| Crystal | Case | Theory | Remark | Result |
|---|---|---|---|---|
| a-Ga-Zn-O (cation ratio Ga:Zn = 1:1) | Ga atom (with a share of the trapped electrons; neighbours O at 1.88, 1.91 and 2.00 Å; nearest metal Zn at 2.38 Å; 1.34 Å from the defect) at an O vacancy with one H 4.0 Å away (charge -1; as H on metal; the missing O was bonded to 2 Ga and 2 Zn; the metals nearest to the vacant site are Ga at 1.3 Å, Zn at 1.8 Å, Zn at 2.1 Å, Zn at 3.2 Å and Zn at 3.4 Å) | LAK on r2SCAN geometries | such values missed their lab check; a learned potential made the glass; metals trap two of the electrons | C_Q (e²qQ/h) of ⁷¹Ga -27.4 MHz; asymmetry parameter η of the electric field gradient tensor 0.53 |
| a-Ga-Zn-O (cation ratio Ga:Zn = 2:1) | Ga atom (bonded to 4 O; 3.83 Å from the defect) at interstitial H (charge -1; as H on metal; nearest metals Ga at 1.7 Å, Zn at 1.8 Å, Ga at 2.2 Å, Zn at 3.0 Å and Ga at 3.1 Å) | DFT (r2SCAN) | such values missed their lab check; a learned potential made the glass; usually not the lowest form at this charge; the sign means little, as η is near 1 | C_Q (e²qQ/h) of ⁷¹Ga 20.2 MHz; asymmetry parameter η of the electric field gradient tensor 0.90 |
| a-Ga-Zn-O (cation ratio Ga:Zn = 5:1) | Ga atom (bonded to 5 O; 3.36 Å from the defect) at an O vacancy (charge +2; the missing O was bonded to 3 Ga; nearest metals Ga at 1.7 Å, Ga at 2.4 Å, Ga at 2.7 Å, Ga at 2.9 Å and Ga at 3.2 Å) | HSE06 on r2SCAN geometries | such values missed their lab check; a learned potential made the glass | C_Q (e²qQ/h) of ⁷¹Ga 22.2 MHz |
| Ga$_{2}$O$_{3}$ in the amorphous state | Ga atom (bonded to 4 O; to 5 O without the defect; 2.76 Å from the defect) at interstitial H (charge +1; as a hydroxyl; nearest metals Ga at 2.5 Å, Ga at 2.5 Å, Ga at 2.6 Å, Ga at 2.8 Å and Ga at 2.8 Å) | HSE06 on r2SCAN geometries | such values missed their lab check; a learned potential made the glass | C_Q (e²qQ/h) of ⁷¹Ga 19.4 MHz |
| a-InGaZnO (In:Ga:Zn = 2:1:2) | Ga atom (bonded to 4 O; 3.60 Å from the defect) at interstitial H (charge +1; as a hydroxyl; nearest metals In at 2.6 Å, Zn at 2.7 Å, In at 2.7 Å, Ga at 2.7 Å and In at 3.0 Å) | HSE06 on r2SCAN geometries | such values missed their lab check; a learned potential made the glass | C_Q (e²qQ/h) of ⁷¹Ga 26.8 MHz |
| a-In-Ga-O (cation ratio In:Ga = 1:5) | Ga atom (bonded to 4 O; 3.05 Å from the defect) at an O vacancy with one H 3.2 Å away (charge -1; as H on metal; the missing O was bonded to 3 Ga; the metals nearest to the vacant site are Ga at 1.6 Å, In at 1.8 Å, Ga at 2.1 Å, Ga at 3.1 Å and Ga at 3.4 Å) | LAK on r2SCAN geometries | such values missed their lab check; a learned potential made the glass; metals trap two of the electrons, and in HSE06 such forms are almost never as stable as charge +1 | C_Q (e²qQ/h) of ⁷¹Ga -24.0 MHz |
| InGaZnO$_{4}$ in the amorphous state | Ga atom (bonded to 5 O; to 4 O without the defect; 2.59 Å from the defect) at an O vacancy with one H 2.6 Å away (charge -1; as H on metal; the missing O was bonded to 1 In, 1 Ga and 1 Zn; the metals nearest to the vacant site are In at 1.5 Å, Ga at 1.6 Å, Ga at 2.6 Å, Ga at 3.5 Å and Ga at 3.6 Å) | LAK on r2SCAN geometries | such values missed their lab check; a learned potential made the glass; the structure isn't a minimum in HSE06; metals trap two of the electrons, and in HSE06 such forms are almost never as stable as charge +1 | C_Q (e²qQ/h) of ⁷¹Ga 30.5 MHz |
| a-InGaZnO (In:Ga:Zn = 1:4:1) | Ga atom (bonded to 4 O; 2.69 Å from the defect) at interstitial H (charge -1; as a hydroxyl; nearest metals Ga at 2.4 Å, Ga at 2.7 Å, In at 2.8 Å, In at 3.0 Å and Ga at 3.1 Å) | LAK on r2SCAN geometries | such values missed their lab check; a learned potential made the glass; metals trap two of the electrons, and in HSE06 such forms are almost never as stable as charge +1 | C_Q (e²qQ/h) of ⁷¹Ga -17.7 MHz |
| a-In-Ga-O (cation ratio In:Ga = 1:2) | Ga atom (bonded to 4 O; 3.76 Å from the defect) at an O vacancy (charge +2; the missing O was bonded to 2 In and 1 Ga; nearest metals In at 2.1 Å, Ga at 2.2 Å, In at 2.5 Å, In at 2.9 Å and In at 3.1 Å) | HSE06 on r2SCAN geometries | such values missed their lab check; a learned potential made the glass; includes a lasting rearrangement of the glass | C_Q (e²qQ/h) of ⁷¹Ga -17.6 MHz |
| a-InGaZnO (In:Ga:Zn = 1:2:1) | Ga atom (bonded to 5 O at 1.85 to 2.04 Å), defect-free, melt-quenched sample 8 | r2SCAN with semicore states | such values missed their lab check; a learned potential made the glass | C_Q (e²qQ/h) of ⁷¹Ga 14.2 MHz |
| a-InGaZnO (In:Ga:Zn = 2:3:1) | Ga atom (bonded to 6 O; 3.31 Å from the defect) at interstitial H (charge -1; as H on metal; nearest metals Ga at 1.5 Å, Ga at 2.4 Å, Ga at 2.8 Å, Ga at 3.1 Å and Ga at 3.3 Å) | LAK on r2SCAN geometries | such values missed their lab check; a learned potential made the glass; usually not the lowest form at this charge; includes a lasting rearrangement of the glass | C_Q (e²qQ/h) of ⁷¹Ga -13.2 MHz |
| a-InGaZnO (In:Ga:Zn = 1:3:2) | Ga atom (bonded to 5 O; 3.41 Å from the defect) at an O vacancy holding one H (charge +1; as H on metal; the missing O was bonded to 1 Ga and 3 Zn; nearest metals Zn at 1.9 Å, Zn at 1.9 Å, Ga at 2.4 Å, Zn at 3.0 Å and Ga at 3.4 Å) | HSE06 on r2SCAN geometries | such values missed their lab check; a learned potential made the glass | C_Q (e²qQ/h) of ⁷¹Ga -9.1 MHz |
| a-Ga-Zn-O (cation ratio Ga:Zn = 1:5) | Ga atom (bonded to 4 O at 1.84 to 1.88 Å), defect-free, melt-quenched sample 4 | r2SCAN with semicore states | such values missed their lab check; a learned potential made the glass | C_Q (e²qQ/h) of ⁷¹Ga 8.8 MHz |
| amorphous In-Ga oxide (In:Ga = 1:1) | Ga atom (with a share of the trapped electrons; neighbours O at 1.91, 1.92 and 1.94 Å; nearest metal In at 2.69 Å; 1.72 Å from the defect) at an O vacancy holding one H (charge -1; as H on metal; the missing O was bonded to 3 In and 1 Ga; nearest metals In at 1.6 Å, Ga at 1.7 Å, In at 2.4 Å, In at 2.4 Å and Ga at 3.6 Å) | HSE06 on r2SCAN geometries | such values missed their lab check; a learned potential made the glass; metals trap two of the electrons, and in HSE06 such forms are almost never as stable as charge +1 | C_Q (e²qQ/h) of ⁷¹Ga -15.7 MHz; asymmetry parameter η of the electric field gradient tensor 0.77 |
| a-Ga-Zn-O (cation ratio Ga:Zn = 1:2) | Ga atom (with a share of the trapped electrons; neighbours O at 1.83, 1.85 and 1.88 Å; nearest metal Zn at 2.70 Å; 1.62 Å from the defect) at an O vacancy (charge 0; the missing O was bonded to 1 Ga and 2 Zn; nearest metals Zn at 1.6 Å, Zn at 1.6 Å, Ga at 1.6 Å, Zn at 3.3 Å and Zn at 3.4 Å) | DFT (r2SCAN) | such values missed their lab check; a learned potential made the glass; the sign means little, as η is near 1 | C_Q (e²qQ/h) of ⁷¹Ga 5.5 MHz; asymmetry parameter η of the electric field gradient tensor 0.95 |
| a-InGaZnO (In:Ga:Zn = 3:1:1) | Ga atom (with a share of the trapped electrons; neighbours O at 1.89, 1.91 and 1.93 Å; nearest metal Zn at 2.43 Å; 4.11 Å from the defect) at interstitial H (charge -1; as a hydroxyl; nearest metals In at 2.6 Å, Zn at 2.8 Å, In at 2.8 Å, In at 2.9 Å and In at 3.0 Å) | LAK on r2SCAN geometries | such values missed their lab check; a learned potential made the glass; it may ionize in a larger cell; metals trap two of the electrons, and in HSE06 such forms are almost never as stable as charge +1; includes a lasting rearrangement of the glass | C_Q (e²qQ/h) of ⁷¹Ga -22.6 MHz; asymmetry parameter η of the electric field gradient tensor 0.40 |